Calculated properties

Crystal, Space group, Functional, Result, lab value
Ac6RuI10, "P-1, #2", r2SCAN+rVV10, maximum atomic magnetic moment μ_max 0.26 Bohr magnetons; net magnetization 0.00 T; FM stabilisation energy against the most favourable competing order -21 meV per magnetic atom, -
Na4NbS2F3, P3m1, HSE06+D3, magnetic moment per atom 0.00 μB/atom, -
Mg3SiTe, "R3c, #161", GGA-PBE, volume 25.5 Å³ per atom, -
LaIrAl, "P4/nmm, #129", GGA-PBE, crystal density 8.56 g/cm^3; ΔE vs. competing phases 81 meV atom⁻¹; atomisation energy per atom 5.74 eV atom⁻¹; total DOS at the Fermi energy 0.75 per eV per atom, -
U3TiBi3Sb2, "P6_3/mcm, #193", r²SCAN, formation energy -0.50 eV atom⁻¹, -
Cs2PdICl5, "I4mm, #107", HSE, theoretical E_gap 1.95 eV, -
Cs2KTaS4, "I-42m, #121", GGA-PBE, formation energy -1.27 eV atom⁻¹, -
CuHgSeCl, "Pbam, #55", GGA-PBE, crystal density 6.16 g/cm^3; ΔE vs. competing phases 10 meV atom⁻¹; atomisation energy per atom 2.30 eV atom⁻¹, CuHgSeCl (orthorhombic): density = 6.71 g/cm³
Hf2Ir2Bi, "P4/mbm, #127", GGA-PBE, magnetic moment per atom 0.00 μB/atom, -
Ba5PtTlGa, "Fmmm, #69", GGA-PBE, volume 40.4 Å³ per atom, -
Y2MgH8, I4/mmm, r2SCAN+rVV10, magnetic moment per atom 0.00 μB/atom, -
ZrNH, F-43m, "diffusion Monte Carlo on cohesion (with LDA's fixed nodes, against r2SCAN+rVV10)", DMC correction to the cohesive energy 0.04 eV atom⁻¹; decrease in cohesive energy E_coh with diffusion Monte Carlo (DMC) -0.04 eV atom⁻¹, -